Computed values

Formula	Case	Method	Result
(101)-oriented α-cristobalite SiO2 with 4.9 single surface silanol groups per square nanometer	etch step (*O)3SiF + HF(g) → (*O)2SiF2 + *OH (HF breaking the Si-O back bond; biaxially strained by +2%), 1.70 nm² surface cell	r2SCAN+rVV10	Si-F distance at the transition state (a bond that the reaction forms) 1.90 Å; O-H distance at the transition state (a bond that the reaction forms) 1.15 Å; fluorine–hydrogen separation in the transition state for the bond that breaks 1.21 Å; silicon–oxygen separation in the transition state for the bond that breaks 1.76 Å; lower-bound value of the transition structure's imaginary frequency 630 cm-1
Si(110), with one H on each top Si atom	etch step (*Si)(*SiH)2Si(NH2) + HF(g) → (*Si)(*SiH)SiF(NH2) + *SiH2 (HF breaking the Si-Si chain bond), 1.25 nm² cell	r2SCAN+rVV10	Si-F distance at the transition state (a bond that the reaction forms) 2.00 Å; Si-H distance at the transition state (a bond that the reaction forms) 1.70 Å; fluorine–hydrogen separation in the transition state for the bond that breaks 1.30 Å; TS bond distance of the Si–Si bond cleaved in the reaction 2.69 Å; lower-bound value of the transition structure's imaginary frequency 872 cm-1
pristine Co(0001) surface	reaction F* + SiF3* → SiF4 (ligand's removal by a reducing agent's fragment; following SiF4 → SiF3* + F*; the grafted Si is bonded to one Co of the surface), 0.84 nm² surface cell	r2SCAN+rVV10	TS distance between the Si and F atoms that become bonded 1.73 Å; transition-state interatomic distance of the Si–Co bond broken in the reaction 2.70 Å; TS bond length r(F–Co), shortest of 3 bonds broken in the reaction 2.15 Å; length of the longest of 3 scissile F–Co bonds in the TS geometry 2.76 Å; lower bound on the imaginary mode frequency at the first-order saddle point 30 cm-1